With PBEsol, we obtain for a neutral interstitial H atom in Hf3PdNiAuAl3 (#143) (27-atom cell, from the pure elements) a defect formation enthalpy ΔH_f of -0.1 eV. With HSE06, we obtain for a neutral H interstitial in La3Si2N3O4 (I-4m2) (48-atom cell, from the pure elements) (remark: doubtful: it includes the strain energy of another functional's geometry) a defect formation enthalpy ΔH_f of 1.7 eV. With LDA, we obtain for a neutral vacant Cd site (site 1 of 4) in ordered CdSe0.25Te0.75 (#7) (32-atom cell, from the pure elements) (remark: doubtful: it includes the strain energy of another functional's geometry) a defect formation enthalpy ΔH_f of 2.7 eV. Calculations on a neutral Ba interstitial in BaSrMg4 (F-43m) (24-atom cell, from the pure elements) with vdW-DF-cx (remark: doubtful: it includes the strain energy of another functional's geometry) yield a defect formation enthalpy ΔH_f of 2.1 eV. Calculations on a neutral vacant In site (site 1 of 4) in In4Ga2P3Sb3 (#1) (36-atom cell, from the pure elements) with LDA (remark: doubtful: it includes the strain energy of another functional's geometry) yield a defect formation enthalpy ΔH_f of 2.5 eV. Calculations on a neutral vacant In site in ScCo2In (#123) (32-atom cell, from the pure elements) with PBEsol yield a defect formation enthalpy ΔH_f of 3.5 eV. With SevenNet-0 (machine-learned potential), we obtain for a neutral interstitial Cu atom in In2AlN3 (#8) (36-atom cell, from the pure elements) a defect formation enthalpy ΔH_f of 2.9 eV. With mBEEF, we obtain for a neutral Nb interstitial in Ti2TaNbC3 (R3m) (28-atom cell, from the pure elements) (remark: doubtful: it includes the strain energy of another functional's geometry) a defect formation enthalpy ΔH_f of 5.1 eV. With r2SCAN, we obtain for a neutral vacant Sc site in Y4Sc2O9 (#12) (30-atom cell, from the pure elements) a defect formation enthalpy ΔH_f of 11.3 eV. With MS-PBEl, we obtain for a neutral vacant Zr site (site 3 of 3) in Zr5C3Sn2 (#2) (30-atom cell, from the pure elements) (remark: doubtful: it includes the strain energy of another functional's geometry) a defect formation enthalpy ΔH_f of 5.1 eV. With HSE06, we obtain for a neutral vacant Sr site in Sr2PtZn3Ga4 (#115) (30-atom cell, from the pure elements) (remark: doubtful: it includes the strain energy of another functional's geometry) a defect formation enthalpy ΔH_f of 3.2 eV. With optPBE-vdW, we obtain for a neutral vacant Hf site in LaHfNO2 (#24) (30-atom cell, from the pure elements) (remark: doubtful: it includes the strain energy of another functional's geometry) a defect formation enthalpy ΔH_f of 12.7 eV.